hybrid DFT (HSE06) run on trigonal Cu2AgCo3 (P3m1, #156), (11-20) facet, 5.1 Å slab finished: DOS within ~0.2 eV of EF = 0.270 states/eV per atom, spin polarization P close to the Fermi level = -0.95 %
OFR2 run on tetragonal Cu2EuSi2 (I4/mmm, #139) finished: DOS within ~0.2 eV of EF = 1.216 states/eV per atom, spin polarization P close to the Fermi level = 74.50 %, largest local spin magnetic moment μ_spin = 6.214 μB
optB88-vdW run on TaNbAu2 (Cmm2), (010) surface, 6.3 Å film finished: DOS within ~0.2 eV of EF = 0.742 states/eV per atom
rev-vdW-DF2 run on tetragonal TcCs2Br4I2 (I4/mmm, #139), (100) facet, 11.7 Å slab finished: DOS within ~0.2 eV of EF = 1.542 states/eV per atom
r2SCAN+rVV10 run on tetragonal Al3Cu2Ru (P4/mmm, #123) finished: DOS within ~0.2 eV of EF = 0.176 states/eV per atom
HISS run on half-Heusler RuZrSb, (110) facet, 19.9 Å slab finished: DOS within ~0.2 eV of EF = 0.801 states/eV per atom
DFT (LDA) run on monoclinic Zr6C3O2 (C2/m, #12), (110) facet, 4.7 Å slab finished: DOS within ~0.2 eV of EF = 0.790 states/eV per atom
hybrid DFT (HSE06) run on monoclinic In2Mg (C2/c, #15), (001) facet, 13.7 Å slab finished: DOS within ~0.2 eV of EF = 0.380 states/eV per atom